First-principles data

## WS₂, sheet, +1.5% uniaxial strain in its plane, at right angles to a shortest lattice vector, other dimensions held
PBE results
WF: 5.61 eV

## HfTi3N4 (C2/m), +3% biaxial strain in the (001) plane
GFN1-xTB (tight binding) results
volume: 9.7 A^3/atom

## L12 Ni₃Si, +2.4% biaxial strain in the (111) plane
PET-OMat-S (machine-learned potential) results
strain energy Es: 16.23 meV per atom
mean in-plane stress σ∥ (positive = tensile): 9.396 GPa

## Fe₂CoMn (P4/mmm, no. 123), on the lattice of Fe2CoPd
PBEsol results
total magnetic moment per atom: 2.34 Bohr magnetons per atom

## ordered In₀.₇₅Ga₀.₂₅N (P3m1, no. 156), on the lattice of In3ScN4
PBEsol results
remark: without LO-TO splitting
highest-frequency Γ mode without LO–TO splitting: 615 1/cm

## Pb4SSe3 (P4/mmm)
LDA results
volume: 26.7 A^3/atom

## Cu2NCl (C2), on the lattice of Cu2NBr
PBEsol results
average Fermi velocity: 2.206 10⁵ m/s

## ScGe (Cmcm), -0.5% biaxial strain in the (100) plane
MACE-MPA-0 (machine-learned potential) results
strain energy Es: 0.535 meV per atom
mean in-plane stress σ∥ (positive = tensile): -0.900 GPa

## V₃PdCu₃Mg (P4mm, no. 99), +2.4% biaxial strain in the (001) plane, other dimensions held
PBEsol results
remark: doubtful: the average over energy may be far from the value at the Fermi level itself, and can even change the other way
D(E) averaged from about 0.2 eV below to about 0.2 eV above EF: 0.606 states/eV per atom

## HS (P4₁2₁2, no. 92)
SevenNet-l3i5+D3(BJ) (machine-learned potential) results
bulk modulus: 14 GPa

## ordered GeZr₀.₅Hf₀.₅O₃ (Pmm2, no. 25)
r²SCAN results
electron band mass: 0.50 mₑ

## ScIn3Ga2N6 (Cm), on the lattice of ScIn3Al2N6
SCAN results
remark: doubtful
directional harmonic mean hole mass ⟨1/mh*⟩⁻¹: 1.226 mₑ

## SrPbZr2O6 (I-42m)
HSE03 results
computed minimum direct energy gap: 4.370 eV

## InAs (P4/nmm)
PET-MAD-S 1.6 (machine-learned potential) results
remark: doubtful: it includes the strain energy of another functional's geometry
E_f: -0.04 eV atom⁻¹
experiment: InAs (zincblende, F-43m): formation enthalpy = -57.7 kJ/mol, or -0.299 eV/atom (300 K)

## LiBiHf₂O₆ (I-42m, no. 121), at 16 GPa
PBEsol results
lattice parameter a: 5.413 angstrom
c: 7.994 angstrom
volumetric mass density: 9.484 g/cc
mean nearest-neighbour distance: 2.081 angstrom
shortest bond length from Bi to its first coordination sphere: 2.379 angstrom
longest center-to-vertex distance in the Bi coordination polyhedron: 2.379 angstrom

## PbSnO₂, sheet, +4% biaxial strain in its plane
LAK results
remark: doubtful: the cell isn't fully relaxed
computed minimum direct energy gap: 2.349 eV

## wurtzite SiGe (P63mc)
MACE-MPA-0 (machine-learned potential) results
lowest Γ-point phonon frequency excluding acoustic modes (imaginary reported as negative): 91.32 1/cm

## zircon-type LuVO₄ (I4₁/amd, no. 141), +4.5% uniaxial strain along [001], other dimensions held
PET-OMat-S (machine-learned potential) results
strain energy Es: 21.23 meV per atom
uniaxial stress (tension positive): 10.75 GPa

## In₄YSc₃N₈ (P3m1, no. 156), -2% biaxial strain in the (11-20) plane
PBEsol results
computed band gap: 0.87 eV

## In₆P₂NAs₃ (P31m, no. 157)
GFN1-xTB (tight binding) results
VRH shear modulus G: 17.94 GPa
Young's modulus (Voigt–Reuss–Hill average): 48.85 GPa
second-order elastic constant C11: 85.16 GPa
second-order elastic constant C12: 46.93 GPa
second-order elastic constant C13: 39.51 GPa
second-order elastic constant C33: 107.8 GPa

## MgZn₂SSe₂ (P3m1, no. 156)
PBEsol results
lowest Γ-point phonon frequency excluding acoustic modes (imaginary reported as negative): 46.55 1/cm
mean electronic dielectric constant ε∞: 6.130
isotropically averaged refractive index n(λ → ∞): 2.476
birefringence (ne − no): -0.084

## WTa₃SeTe₇ (Pm, no. 6)
rev-vdW-DF2 results
E_f: -0.29 eV atom⁻¹

## ordered Hf₀.₅Zr₀.₅O₂ (I-4m2, no. 119), +1.5% shear strain between [110] and [001]
r²SCAN results
static dielectric constant ε0: 13.9
experiment: Hf0.5Zr0.5O2 (alloy, mixed orthorhombic/tetragonal): static permittivity = 36 (298 K, 10 nm ALD film, oxygen-rich (10 s ozone dose), 1 kHz, zero bias, small-signal capacitance)

## ordered Mg₀.₅Zn₀.₅O (P3m1, no. 156), +1% uniaxial strain along [0001]
PBEsol results
lattice parameter a: 3.255 angstrom
c: 15.57 angstrom
volumetric mass density: 4.243 g/cc
mean nearest-neighbour distance: 1.975 angstrom
shortest bond length from Mg to its first coordination sphere: 1.963 angstrom
longest center-to-vertex distance in the Mg coordination polyhedron: 1.992 angstrom

## Ti₂Ta₂Co₂C (I-4m2, no. 119)
PBE results
E_f: -0.46 eV atom⁻¹

## hexagonal La₂O₃
PBE results
second-order elastic constant C33: 129.3 GPa
second-order elastic constant C44: 56.19 GPa
polycrystalline Poisson's ratio ν (Hill average): 0.354
longitudinal sound velocity vl (polycrystalline): 5.005 km s⁻¹
polycrystalline shear wave velocity: 2.380 km s⁻¹
elastic Debye temperature θD: 312.0 K
experiment: Debye temperature = 433 K

## ordered SrHf₀.₅Ti₀.₅O₃ (Amm2, no. 38)
r²SCAN results
electron band mass: 1.93 mₑ

## alpha-CsCl (Pm-3m), -0.75% biaxial strain in the (111) plane
PBE results
strain energy Es: 0.369 meV per atom
mean in-plane stress σ∥ (positive = tensile): -0.157 GPa

## InCuO2 (R-3m), on the lattice of LaCuO2
PBE results
remark: doubtful
D(E) averaged from about 0.2 eV below to about 0.2 eV above EF: 0.282 states/eV per atom

## ordered InSe₀.₇₅S₀.₂₅ (P3m1, no. 156)
PET-OMAD-S+D3(BJ) (machine-learned potential) results
volume: 26.8 A^3/atom

## CoSi (P6₃/mmc, no. 194)
PBEsol results
volumetric mass density: 6.007 g/cc
mean nearest-neighbour distance: 2.296 angstrom
lattice parameter a: 3.342 angstrom
c: 4.973 angstrom
min. NN distance for Co: 2.296 angstrom
experiment: CoSi (P213): density = 6.56 g/cm³ (300 K)

## GeSi₂N₄ (P2₁/m, no. 11), +3% shear strain between [010] and [100]
GFN1-xTB (tight binding) results
electron band mass: 0.98 mₑ